DFT results

PET-OMat-S (machine-learned potential) gives HfCu2Ni (space group Pmn21) an alloy formation enthalpy from the Pmmn parent compounds HfNi$_{3}$ and HfCu$_{3}$ of 1.619 meV/atom.
hybrid DFT (HSE06) predicts that monoclinic Hf$_{4}$Cu$_{11}$Ni (space group No. 8) (remark: doubtful: it includes the strain energy of another functional's geometry) has an alloy formation enthalpy from the Pmmn parent compounds HfNi$_{3}$ and HfCu$_{3}$ of -2.059 meV/atom.